Simulation summary

| Crystal | Symmetry | Case | Theory | Result |
|---|---|---|---|---|
| TiRh2Ga | I4/mmm | - | LAK | density of electronic states g(E) within roughly 0.2 eV on either side of the Fermi level 0.301 states/eV per atom; Fermi-surface average of v_F 5.850 10⁵ m/s |
| LuTaN2 | P63/mmc | - | WC | density of electronic states g(E) within roughly 0.2 eV on either side of the Fermi level 0.019 states/eV per atom |
| SrRh2B2 | Fddd | - | AM05 | density of electronic states g(E) within roughly 0.2 eV on either side of the Fermi level 0.210 states/eV per atom |
| hcp Mg | P6_3/mmc | uniaxial strain ∥ [11-20]: -3.6% | WC | density of electronic states g(E) within roughly 0.2 eV on either side of the Fermi level 0.398 states/eV per atom; Fermi-surface average of v_F 9.423 10⁵ m/s; intraband plasma frequency ω_p (isotropic average) 7.738 eV; direction-averaged ρλ 9.796 10⁻¹⁶ Ω m²; uniaxial stress (tension positive) -2.248 GPa |
| BaCo2C2 | I4/mmm | - | DFT-LDA | density of electronic states g(E) within roughly 0.2 eV on either side of the Fermi level 0.322 states/eV per atom |
| Pd2Au2Al | I4/mmm | - | AM05 | density of electronic states g(E) within roughly 0.2 eV on either side of the Fermi level 0.296 states/eV per atom |
| W2Mo | Cmmm | - | DFT (PBEsol) | density of electronic states g(E) within roughly 0.2 eV on either side of the Fermi level 0.505 states/eV per atom; intraband plasma frequency ω_p (isotropic average) 7.418 eV; direction-averaged ρλ 7.808 10⁻¹⁶ Ω m² |
| FeCo4Pd | P3m1 | on the lattice of FeCo4Ni | hybrid DFT (HSE06) | density of electronic states g(E) within roughly 0.2 eV on either side of the Fermi level 0.471 states/eV per atom; spin polarization near E_F -51.86 %; largest local spin magnetic moment μ_spin 3.105 μB |
| La2PtPdP2 | P-6m2 | - | hybrid DFT (HSE06) | density of electronic states g(E) within roughly 0.2 eV on either side of the Fermi level 0.181 states/eV per atom; G_VRH 53.29 GPa; Young's modulus E in the Hill approximation 138.8 GPa; c11 217.9 GPa; c12 96.59 GPa; c13 72.12 GPa |
| CuNbAl2 | P4/mmm | - | r2SCAN+rVV10 | density of electronic states g(E) within roughly 0.2 eV on either side of the Fermi level 0.258 states/eV per atom; Fermi-surface average of v_F 6.078 10⁵ m/s; intraband plasma frequency ω_p (isotropic average) 4.784 eV; in-plane Drude plasma frequency 4.756 eV; intraband plasma energy for polarisation parallel to the c axis 4.840 eV; direction-averaged ρλ 17.03 10⁻¹⁶ Ω m² |
| LaSc2In3 | P4/mmm | - | DFT-LDA | density of electronic states g(E) within roughly 0.2 eV on either side of the Fermi level 0.678 states/eV per atom |
| Ca2Au | Cmce | -1% uniaxial strain along [100] | DFT (PBEsol) | density of electronic states g(E) within roughly 0.2 eV on either side of the Fermi level 0.786 states/eV per atom; E_strained − E_unstrained 0.300 meV per atom; uniaxial stress (tension positive) -0.143 GPa |
| In3NAs2 | P3m1 | -3% uniaxial strain along [0001] | WC | density of electronic states g(E) within roughly 0.2 eV on either side of the Fermi level 0.118 states/eV per atom |
| NbWMo2 | P4/mmm | - | AM05 | density of electronic states g(E) within roughly 0.2 eV on either side of the Fermi level 0.470 states/eV per atom; Fermi-surface average of v_F 7.367 10⁵ m/s |
| AgCu2Al | I-4m2 | - | hybrid DFT (HSE06) | density of electronic states g(E) within roughly 0.2 eV on either side of the Fermi level 0.250 states/eV per atom; Fermi-surface average of v_F 11.94 10⁵ m/s |
| Ti2PtAl3 | Cmmm | - | DFT (r2SCAN) | density of electronic states g(E) within roughly 0.2 eV on either side of the Fermi level 0.602 states/eV per atom |
| CaInF6 | Fm-3m | - | r2SCAN+D3(BJ) | density of electronic states g(E) within roughly 0.2 eV on either side of the Fermi level 1.779 states/eV per atom |
| Ti2W | I4/mmm | - | DFT (PBEsol) | density of electronic states g(E) within roughly 0.2 eV on either side of the Fermi level 1.692 states/eV per atom; Fermi-surface average of v_F 2.691 10⁵ m/s; G_VRH 42.17 GPa; Young's modulus E in the Hill approximation 115.8 GPa; c11 246.4 GPa; c12 117.7 GPa |
| HgGa4P4Te | R3m | -3.6% (0001) biaxial strain | BLYP | density of electronic states g(E) within roughly 0.2 eV on either side of the Fermi level 0.155 states/eV per atom |
| BaZn2GeAl | I4mm | on the lattice of BaZn2GeSi | DFT-LDA | density of electronic states g(E) within roughly 0.2 eV on either side of the Fermi level 0.341 states/eV per atom |
| Ta3W2 | I4/mmm | on the lattice of Ta3Nb2 | DFT (r2SCAN) | density of electronic states g(E) within roughly 0.2 eV on either side of the Fermi level 0.906 states/eV per atom; intraband plasma frequency ω_p (isotropic average) 6.488 eV; in-plane Drude plasma frequency 6.965 eV; intraband plasma energy for polarisation parallel to the c axis 5.410 eV; direction-averaged ρλ 7.042 10⁻¹⁶ Ω m²; ρ_0λ within the basal plane 6.025 10⁻¹⁶ Ω m² |
| SrPtSn2Si | I4mm | - | DFT-LDA | density of electronic states g(E) within roughly 0.2 eV on either side of the Fermi level 0.286 states/eV per atom |
| LuCuSi | P6_3/mmc | - | vdW-DF-cx | density of electronic states g(E) within roughly 0.2 eV on either side of the Fermi level 0.391 states/eV per atom |
| V2Cr3 | I4/mmm | +1% (110) biaxial strain, out-of-plane dimension fixed | hybrid DFT (HSE06) | density of electronic states g(E) within roughly 0.2 eV on either side of the Fermi level 0.543 states/eV per atom; E_strained − E_unstrained 3.940 meV per atom; average of the two in-plane principal stresses (tension taken as positive) 5.216 GPa |